Simulation summary

We ran PET-OMat-S (machine-learned potential) on a neutral Cr-on-Mg antisite (next to 1 Cr, 1 Ga and 10 Mg) in Mg14CrGa (space group P-6m2) (32-atom cell, from the pure elements) and found that its E_form is 1.13 eV.

We ran r2SCAN on Ti substituting for Mo in Mo2Ga2C (space group P63/mmc) (1 in 16) (remark: doubtful) and found that its substitutional energy is -1.54 eV.

When a neutral Si-on-Ga antisite defect in platinum gallium silicide PtGaSi (space group P4/nmm) (24-atom cell, μ_i = μ_i(pure element)) is calculated with PET-MAD-S 1.6 (machine-learned potential), the E_form is 0.33 eV.

We ran HSEsol on AgZnPO4 (space group I-4) and found that its calculated bandgap is 3.71 eV.

When a neutral Pt-on-Al antisite defect (site 4 of 4) in Ti-W-Pt-Al compound TiWPt2Al4 (space group Pmm2) (32-atom cell, μ_i = μ_i(pure element)) is calculated with rev-vdW-DF2 (remark: doubtful: it includes the strain energy of another functional's geometry), the E_form is 0.48 eV.

When Ba2HfOS3 (space group Immm) is calculated with MACE-MPA-0 (machine-learned potential), the formation energy from the elements is -2.30 eV atom⁻¹.

We ran LDA on Ga-site Hg (site 2 of 2) in Ga2Al3BN6 (space group R3) (1 out of 8) (remark: doubtful: it includes the strain energy of another functional's geometry) and found that its substitutional energy is 5.08 eV.

When Mn2AlSi (space group I4/mmm) is calculated with PBEsol, the bulk elastic modulus is 176 GPa.